{"compound": "chalcopyrite CuGaSe2(110) surface", "system": "d_slab = 4.0 Å", "method": "HSE06", "ionization potential [eV]": 6.32}
{"compound": "CoCu3(010) surface", "space_group": "C2/m, no. 12", "system": "d_slab = 4.9 Å", "method": "r²SCAN", "surface energy [J/m2]": 1.95}
{"compound": "NiAs-type PtSn", "system": "Ti_Pt, 1/16 substitution", "method": "r2SCAN+SOC", "remark": "doubtful", "substitution energy [eV]": 1.04}
{"compound": "TaNbV2O6", "space_group": "R3, no. 146", "system": "Mo_V (site 1 of 2), 1/8 substitution", "method": "PBEsol", "density of states within about 0.4 eV of the Fermi level [states/eV per atom]": 0.440, "spin polarisation near the Fermi level [%]": -2.07, "net spin moment of the cell [μB]": 12.5, "largest spin moment on one atom [μB]": 1.482}
{"compound": "CuAgCdI4", "space_group": "C2", "method": "GFN1-xTB (tight binding)", "electron effective mass [m_e]": 0.43}
{"compound": "Ga8P7As", "space_group": "Fmm2, no. 42", "method": "r²SCAN", "theoretical widest gap near the Fermi level [eV]": 1.804, "theoretical gap between filled and empty levels [eV]": 1.804}
{"compound": "Sr2N2Cl(010) surface", "space_group": "C2/c, no. 15", "system": "d_slab = 4.1 Å", "method": "PBEsol", "density of states within about 0.2 eV of the Fermi level [states/eV per atom]": 0.512}
{"compound": "CaZrO3", "space_group": "Cmcm", "system": "(010) surface, 20.7 Å film", "method": "r2SCAN+D3(BJ)", "ionization potential [eV]": 3.15}
{"compound": "CoNi2InSb", "space_group": "P-6m2, no. 187", "method": "PBEsol", "density of states within about 0.4 eV of the Fermi level [states/eV per atom]": 0.827}
{"compound": "Zr2Co2Sn", "system": "(100) film, film thickness ~11 Å, plane indexed on the ordered lattice, Fe replacing the outermost Co atoms", "method": "HSE06", "magnetic moment [μB/atom]": 0.52}
{"compound": "Heusler FeCo2Ge", "space_group": "Fm-3m", "system": "Cr substituting for Fe, 1 in 8", "method": "r2SCAN+rVV10", "density of states within about 0.4 eV of the Fermi level [states/eV per atom]": 0.209, "spin polarisation near the Fermi level [%]": 65.92, "net spin moment of the cell [μB]": 46, "largest spin moment on one atom [μB]": 3.110}
{"compound": "MgAg2TiSe4(100) surface", "space_group": "I-4, no. 82", "system": "d_slab = 11.8 Å", "method": "HISS", "theoretical smallest direct gap [eV]": 2.589}